Computed values

r²SCAN with HSE06 band edges run on Cu2BeSnS4 (I-42m), Fe on Sn's site (remark: further charges may be stable) finished: number of unpaired spins in charge state -1 = 5
r²SCAN with HSE06 band edges run on CdGa4As4S (#160), Ce on the Cd site (CeCd) (remark: further charges may be stable) finished: number of unpaired spins in charge state +1 = 1
r²SCAN+rVV10 with HSE06 band edges run on WOF4 (#79), H interstitial (H(i)) (remark: further charges may be stable) finished: number of unpaired spins in charge state +1 = 0.00, number of unpaired spins in charge state 0 = 1
r²SCAN with HSE06 band edges run on rutile SnO2, O self-interstitial (O(i)) finished: number of unpaired spins in charge state +2 = 0.00, number of unpaired spins in charge state +1 = 1, number of unpaired spins in charge state 0 = 0.00
r²SCAN+rVV10 with HSE06 band edges run on ordered W0.5Mo0.5SeS (#187), N on the Se site (NSe) finished: number of unpaired spins in charge state 0 = 1, number of unpaired spins in charge state -1 = 0.00
r²SCAN with HSE06 band edges run on Ca6HfO8 (#225), Ca self-interstitial (Ca(i)) (remark: further charges may be stable) finished: number of unpaired spins in charge state +2 = 0.00, number of unpaired spins in charge state +1 = 1
r²SCAN with HSE06 band edges run on ZnTiF6 (#148), Nb on the Ti site (NbTi) finished: number of unpaired spins in charge state +1 = 0.00, number of unpaired spins in charge state 0 = 1
r²SCAN+rVV10 with HSE06 band edges run on CsLiHgS2 (#67), Ba on the Cs site (BaCs) finished: number of unpaired spins in charge state +1 = 0.00, number of unpaired spins in charge state 0 = 1, number of unpaired spins in charge state -1 = 0.00
r²SCAN with HSE06 band edges run on melilite-type Ba2MgGe2O7, Al on the Ge site (AlGe) finished: number of unpaired spins in charge state +1 = 0.00, number of unpaired spins in charge state 0 = 1, number of unpaired spins in charge state -1 = 0.00
r²SCAN with HSE06 band edges run on α-Zn2V2O7, Zn self-interstitial (Zn(i)) (remark: further charges may be stable) finished: number of unpaired spins in charge state +2 = 0.00, number of unpaired spins in charge state +1 = 1
r²SCAN with HSE06 band edges run on inverse spinel MgGa2O4 (#74), Mg self-interstitial (Mg(i)) (remark: further charges may be stable) finished: number of unpaired spins in charge state +2 = 0.00, number of unpaired spins in charge state +1 = 1
r²SCAN+rVV10 with HSE06 band edges run on Ta6O13(TeO3)2 (#176), Te self-interstitial (Te(i)) (remark: further charges may be stable) finished: number of unpaired spins in charge state +4 = 0.00, number of unpaired spins in charge state +2 = 0.00, number of unpaired spins in charge state -1 = 1, number of unpaired spins in charge state -2 = 0.00
r²SCAN+rVV10 with HSE06 band edges run on GaAlTe3 (#9), Fe on the Ga site (FeGa) finished: number of unpaired spins in charge state 0 = 5, number of unpaired spins in charge state -1 = 4
r²SCAN+rVV10 with HSE06 band edges run on HfS3 (#63), N on the S site (NS), Wyckoff site 8g, x = 0.2, y = 0.91, z = 0.25 finished: number of unpaired spins in charge state +1 = 0.00, number of unpaired spins in charge state 0 = 1, number of unpaired spins in charge state -1 = 0.00
r²SCAN with HSE06 band edges run on Y6MoO12 (#148), C on the O site (CO), 18f site, fractional coordinates 0.03, 0.22, 0.4 (remark: further charges may be stable) finished: number of unpaired spins in charge state +4 = 0.00, number of unpaired spins in charge state +3 = 1
r²SCAN with HSE06 band edges run on CaTa2O(P4O13)(P2O7) (#12), O vacancy defect (VO), on the 4i (0.28, 0, 0.46) site (remark: further charges may be stable) finished: number of unpaired spins in charge state +2 = 0.00, number of unpaired spins in charge state +1 = 1